{"compound": "V5C4N", "space_group": "R-3m", "method": "PET-OMat-S (machine-learned potential)", "remark": "without LO-TO splitting", "highest phonon wavenumber at q = 0 (without LO–TO splitting) [cm⁻¹]": 725}
{"compound": "CsZnP", "space_group": "P-6m2", "method": "vdW-DF2", "V/N [Å³/atom]": 30.6}
{"compound": "In3AlN3As", "space_group": "Pm", "system": "-1.2% (100) biaxial strain", "method": "PET-OMat-S+D3(BJ) (machine-learned potential)", "V/N [Å³/atom]": 16.7}
{"compound": "Nb2Ir3Ru3", "space_group": "P-3m1", "method": "DFT-PBEsol", "V/N [Å³/atom]": 14.5}